Calculated properties

TiPtAu(1 1 0) surface (I4mm), 11.8 Å thick by r2SCAN+SOC => calculated band gap 0.0 eV
TlNiGaF6(11-20) surface (P312), 5.2 Å thick by HSE06 => calculated band gap 5.4 eV
Ru2Pt3(10-11) surface (R-3m), 7.0 Å thick by HSEsol => calculated band gap 0.0 eV
thortveitite-type Co2As2O7 by PBEsol (remark: doubtful: it relaxed to a cell whose proportions differ from the given one's by over 8%) => calculated band gap 0.0 eV
CuGaSTe(0 1 0) surface (Cc), 4.0 Å thick by HSE06 => calculated band gap 2.8 eV
La2WN4(0 1 0) surface (Fddd), 13.3 Å thick by PBEsol => calculated band gap 1.2 eV
Au8Ag3Ga2 (Cmmm) by HSE06 => calculated band gap 0.0 eV
Ni2BiSbO8 (Imm2) by HISS (remark: doubtful) => calculated band gap 1.7 eV